gas-phase reaction Co(tmeda)Cl2 → Co(CH3N(CH2)CH2CH2N(CH3)CH3)Cl + HCl, tmeda: tetramethylethylenediamine; rev-vdW-DF2//PBE0-D3(BJ) (remark: not checked against measurements; a ground state's spin is unsure); molar reaction enthalpy at 298 K: 226.8 kJ mol⁻¹
bare Rh(111) facet, reaction Br* + H* → HBr (ligand's removal by adsorbed hydrogen; following HBr → Br* + H*), in-plane supercell area 0.99 nm²; r2SCAN+rVV10 (remark: r2SCAN+rVV10's magnetism here may be an artefact; the saddle covers only part of the step); qB(reacting Br, TS): -0.30 e; qB(reacting H, TS): -0.19 e
gaseous [Ca(Me-amd)2]2, Me-amd: N,N'-dimethylacetamidinato; PBE0-D3(BJ); molecular dipole moment: 0.01 D; E_HOMO: -5.02 eV; calculated HOMO–LUMO gap: 4.60 eV; ZPE: 1374.1 kJ mol⁻¹; standard-state entropy at 298 K: 949 J/(mol K); harmonic ν̃ of the most intense IR band: 1597 cm^-1
bare NiSi(010), in the setting Pnma, whose b is the shortest axis, Ta atom (in Cl3Ta; bonded to 3 Cl, and to Si and 2 Ni of the surface) of reacted TaCl5 (split into Cl3Ta (on Ni and Si) and 2 × Cl (on Si)), coverage 0.89 per nm²; r2SCAN+rVV10 (remark: the thin slab distorts; the surface is metastable, as it has a lower form; other products may be lower); min. Ta-Cl bond distance: 2.28 angstrom; d_max(Ta–Cl): 2.36 angstrom; length of the Ta-Si bond to the substrate: 2.46 angstrom; shortest Ta–Ni bond length to the surface: 2.51 angstrom; longest Ta–Ni bond length to the surface: 2.86 angstrom; height z (z = 0 at the top heavy atom of the adsorbate-free surface): 2.1 angstrom
Ir (iridium) (space group Fm-3m), free-standing (100) nanofilm (thickness 0.77 nm), slab of 4 atomic layers, ordered Cl adlayer (6.7 atoms/nm²) on the top surface; RPBE on rescaled r2SCAN geometries (remark: not checked against measurements); energy of adsorption per chlorine atom from 1/2 Cl2, negative when bound, neglecting zero-point vibrations: -1.65 eV
Al0.83Sc0.17N (wurtzite), La content 16.7% of cation sites, fully relaxed, single Al32Sc8La8N48 SQS, single domain; DFT-HSE06 (remark: the same calculation in r2SCAN+rVV10 missed its lab check); d33: 13.5 pm/V; d31: -5.7 pm/V; d15: -7.5 pm/V; effective thin-film piezoelectric constant d33,f, clamped in plane, along c: 8.03 pm/V
Mo (110), bare, reaction PhCOOH → C7H5O2* + H* (by O-H scission; PhCOOH = benzoic acid), in-plane cell area 1.12 nm²; RPBE//r2SCAN+rVV10 (remark: r2SCAN+rVV10 missed its lab check on barriers); activation energy Ea referenced to the adsorbed state: 0.63 eV; ETS relative to the separated reactants: -0.88 eV
Si-rich hydrogenated amorphous silicon nitride (a-SiN:H, 13 at.% H, Si52N56H16 supercell), reaction Si-N + H2 → Si-H + H-N of one molecule with one Si-N bond, at one 1.79 Å bond picked as typical, with the attacked Si bonded to 1 H, 2 N and 1 Si, and the leaving N to 3 Si at angles of 108° and 115° to the bond; r2SCAN+rVV10 (remark: this method missed its lab check on reaction energies; the glass is a bond-switching model); reaction energy relative to the gas-phase molecule and the pristine glass (negative = exothermic): 1.09 eV
gas-phase dissociative ionization e⁻ + Ge(OMe)3 → Ge(OMe)2⁺ (rearranged) + OCH3 + 2 e⁻; B2GP-PLYP-D3(BJ)//ωB97X-D3(BJ) (remark: not checked against measurements); reaction threshold energy from thermochemistry at 0 K: 10.43 eV
InGaZnO4 quenched into the amorphous state at 270 K ps⁻¹, O atom (bonded to 2 In and 1 Ga; 3.63 Å from the defect) at an O vacancy holding two H (charge 0; as two H on metals; the missing O was bonded to 2 In and 2 Ga; nearest metals Ga at 1.8 Å, In at 2.1 Å, Ga at 2.4 Å, In at 2.5 Å and In at 3.6 Å); DFT-r2SCAN (remark: such values missed their lab check; a learned potential made the glass); ¹⁷O quadrupole coupling C_Q (eQV_zz/h): 5.01 MHz; η (EFG): 0.34
GeO2 in its rutile form, fully relaxed, space group P42/mnm; r2SCAN+rVV10 (remark: not checked against measurements); average Ge bond length: 1.887 angstrom; shortest bond distance involving germanium: 1.879 angstrom; effective coordination number (ECoN) of Ge: 6; maximum deviation of germanium from its ideal crystallographic position: 0.00 angstrom; maximum deviation of oxygen from its ideal crystallographic position: 0.00 angstrom
zincblende aluminium arsenide (space group F-43m), Sb on the Al site (SbAl); DFT-HSE06; maximum stable charge state: 2 e; minimum stable charge state: 0.00 e
W2C (space group P-31m), Si migration by the vacancy mechanism, on W's site, paired with a vacancy of W; DFT-r2SCAN; Bader atomic charge of silicon in the transition-state configuration: 1.03 e; m_Si at the TS: 0.0 Bohr magnetons; relaxation volume at the saddle point: -4.4 Å3; minimum Si-C distance at the transition state: 2.00 angstrom; minimum Si-W distance at the transition state: 2.47 angstrom
ScPtGe (space group Pnma), r2SCAN structure, axes b < a < c; HSE06 + Boltzmann transport with a constant relaxation time (remark: the same calculation in r2SCAN missed its lab check on Hall coefficients for a constant mean free path; so anisotropic that a polycrystal's value can lie far from the mean); normal Hall coefficient at 295 K (low field along a, negative for n-type conduction): 7.06 ×10⁻¹⁰ m³/C; ordinary Hall coefficient R0 at 295 K in a weak field parallel to b (negative for electron-like carriers): 2.43 ×10⁻¹⁰ m³/C; ordinary weak-field Hall coefficient at 295 K with the field along the c axis (negative for electron-like carriers): 2.31 ×10⁻¹⁰ m³/C; direction-averaged ordinary low-field Hall coefficient RH at 295 K (negative for electrons): 3.93 ×10⁻¹⁰ m³/C
α-cristobalite SiO2(101) with 4.9 Cl per nm², recoil ejection of Cl from the surface, kick along the outward normal to the Cl atom, which has 1 Cl-Si bond to the surface and is outermost, 1.63 nm² cell at 0 K; DFT-r2SCAN; Cl–Si internuclear separation for the bond holding it to the surface before the recoil is applied: 2.01 angstrom; QTAIM charge of the kicked Cl atom prior to the kick: -0.75 e; average net atomic charge (Bader) per Si atom bonded to it before the recoil is applied: 3.17 e
monoclinic HfO2 (space group P21/c), C on O's site next to Lu on Hf's site, charge 0, at a 3-fold site of O, C1 symmetry; DFT-r2SCAN; carbon–oxygen bond distance in the defect center: 1.481 angstrom; net spin magnetic moment: 1 Bohr magnetons
wurtzite GaN (space group P63mc), Sb on Ga's site; DD-RSH-CAM (remark: a charge may not be stable); emission FWHM at room temperature for hole capture in charge state +1: 0.59 eV
free-standing (011) slab of polar orthorhombic (Pca21) ZrO2 with 8 cation layers, P ∥ c, 3 × (O → NH) per face, 38 Å² cell; r2SCAN+rVV10 (remark: not checked against measurements; it may have no barrier to the lower form; sensitive to the arrangement of H; only metastable; the k-mesh can miss a band edge); bulk-referenced electron affinity (positive polarization face): 0.65 eV; E_vac − E_CBM(bulk) at the negative polar face: 1.68 eV
LiNbO3-type lithium metatantalate, Mo interstitial defect (Mo_i); DD-RSH-CAM (remark: a lower state may be missing; a further charge may be stable; the guest may have taken a host atom's site; this method missed its lab check); maximum stable charge state: 6 e
Au_2 on bare Ge(100)-p(2×2) featuring buckled surface dimers, no passivation, lowest-energy non-flat-lying structure; r2SCAN+rVV10; r_min(Au-Au) within the cluster: 2.51 angstrom; nearest-neighbour distance to surface Ge: 2.35 angstrom; net Bader charge of the cluster: -0.48 e; total Hirshfeld spin moment of the cluster: 0.0 Bohr magnetons; adhesion energy relative to the free cluster frozen in its supported geometry (positive = bound): 2.08 eV
amorphous InGaZnO_x (In/Ga/Zn molar ratio 4/2/3), O atom (bonded to 1 In and 2 Ga; 3.38 Å from the defect) at interstitial H (charge -1; as a hydroxyl; nearest metals Zn at 2.6 Å, In at 2.6 Å, In at 2.7 Å, Ga at 2.8 Å and Ga at 3.1 Å); LAK on r2SCAN geometries (remark: such values missed their lab check; a learned potential made the glass; it may ionize in a larger cell; metals trap two of the electrons, and in HSE06 such forms are almost never as stable as charge +1); ¹⁷O quadrupole coupling C_Q (eQV_zz/h): 4.71 MHz
HfZrO4 (hafnium zirconate) (space group Pc), Ti on the Hf site (TiHf), polar orthorhombic phase, Hf and Zr in alternate (001) planes, charge +2, spin 1, about C1 symmetry, nucleus: Hf with 7 O at 2.11 to 2.22 Å, 3.28 Å from the atom with the most spin; DFT-HSE06 (remark: hardly checked against measurements for such a metal; a lower, rearranged state exists; the isotropic part lacks core polarization); ¹⁷⁷Hf principal hyperfine coupling constant (smallest in magnitude): -6.79 MHz; intermediate-magnitude principal value of the ¹⁷⁷Hf hyperfine tensor: -7.03 MHz; largest-magnitude principal value of the ¹⁷⁷Hf hyperfine tensor: -7.71 MHz
anatase-type TiO2 containing 1 oxygen vacancy and 1 Ti-site Be for every 8 formula units, most stable of the configurations tested, unstressed, P1 space group, axes in the ideal anatase setting with a ≤ b; r2SCAN+rVV10 (remark: this method missed its lab check); soft-mode frequency along the a axis: 291 cm^-1; soft-mode frequency (E ∥ b): 210 cm^-1; soft-mode frequency (E ∥ c): 424 cm^-1; fractional soft-mode contribution to ε_ion along a: 0.13; soft-mode fraction of the ionic dielectric constant along b: 0.11; relative contribution of the soft mode to the lattice dielectric constant along c: 0.24
gas-phase ion-pair formation e⁻ + InMe3(NHMe2) → InMe2(NHMe2)⁺ + CH3⁻ + e⁻; r2SCAN-D4//ωB97X-D3(BJ) (remark: not checked against measurements); reaction threshold energy from thermochemistry at 0 K: 7.69 eV